Computed values

According to PBEsol, RbTaSI4 (C2) has an ε(0) of 10.2. At the r2SCAN level, SrPdH6 (R-3m) (-2.25% axial strain along [0001] at fixed cross-section) shows an ε(0) of 12.3. According to PBEsol, ZnGeP2 (Pna21) (remark: doubtful) has an ε(0) of 13.2. Experimentally, ZnGeP2 (chalcopyrite, I-42d) has a static permittivity of 11.48. At the r2SCAN level, Nb2MoO8 (P1) (+2.4% biaxial strain in the (001) plane) shows an ε(0) of 18.4. According to r2SCAN, CdBe4S2Se3 (R3m) has an ε(0) of 8.1. According to r2SCAN, wurtzite GaP (P63mc) (P = 2 GPa) has an ε(0) of 10.9. As measured, GaP (zincblende, F-43m) at ambient pressure has a static permittivity of 11.1 (300 K). At the BLYP level, Ba2SeH2 (P-3m1) (at 8 GPa) shows an ε(0) of 9.2. According to r2SCAN, Cs2LiAuF6 (I4/mmm) has an ε(0) of 11.3. According to r2SCAN+D4, BaSrO4 (Cmmm) (-0.5% biaxial strain in the (100) plane) has an ε(0) of 17.6. At the r2SCAN level, CsAuTeSe2 (C2/c) shows an ε(0) of 8.7. According to r2SCAN, SrTa2O6 (C2/m) has an ε(0) of 12.2. Measurements on SrTa2O6 (phase not stated) find a static permittivity of 110. At the PBEsol level, AcCuOTe (P4/nmm) ((001) biaxial strain, ε = +1%) (remark: doubtful) shows an ε(0) of 18.7. According to PBEsol, CdTa2O6 (C2/m) has an ε(0) of 15.3. According to PBEsol, BeZn2SeTeS (Cm) has an ε(0) of 9.9. At the r2SCAN level, MgIn2Se3S (P1) shows an ε(0) of 8.7. At the r2SCAN level, CsRbTe (P4/nmm) (-1.5% biaxial strain in the (001) plane) shows an ε(0) of 5.6. According to PBEsol, wurtzite-derived Zn3MoN4 ((001) biaxial strain, ε = -1%) has an ε(0) of 14.4. At the PBEsol level, Ba4PoTe3 (Pm-3m) (+0.8% biaxial strain in the (001) plane) shows an ε(0) of 13.4. At the PBEsol level, Ag2InAlO4 (P-3m1) shows an ε(0) of 10.3. At the r2SCAN level, ordered K1.5Rb0.5Se0.5Te0.5 (R3m) shows an ε(0) of 5.7. At the PBEsol level, InScGe2O7 (C2) (using the YScGe2O7 cell parameters) shows an ε(0) of 14.2. At the PBEsol level, Cs2Mg3SiAs4 (C222) (remark: doubtful) shows an ε(0) of 13.4. According to r2SCAN, Mg3Nb2O8 (R-3m) (using the Mg3V2O8 cell parameters) has an ε(0) of 8.5. According to PBEsol, H4SnNI3 (R3) (remark: doubtful: two programs disagree under PBEsol) has an ε(0) of 18.9. According to r2SCAN+D3(BJ), KHIBr (P63mc) has an ε(0) of 7.3. According to PBEsol, Bi2GeO5 (Cmc21) has an ε(0) of 31.5. According to r2SCAN, Na3Ag2AuF6 (C2/m) ((001) biaxial strain, ε = -0.8%) has an ε(0) of 5.4. At the PBEsol level, ordered Sc0.5In0.25Al0.25N (Pm) (+2% axial strain along [010] at fixed cross-section) shows an ε(0) of 13.6. According to r2SCAN+D4, CuBC4N4 (P-43m) ((001) biaxial strain, ε = -2.4%) has an ε(0) of 3.3. According to PBEsol, CaBi2S2O2 (Cm) (remark: doubtful) has an ε(0) of 28.2. At the r2SCAN level, Ba2CN2Br2 (C2/m) ((001) biaxial strain, ε = -1.5%) shows an ε(0) of 7.6. According to r2SCAN, ordered Cs0.25K0.75HO (P1) has an ε(0) of 9.7.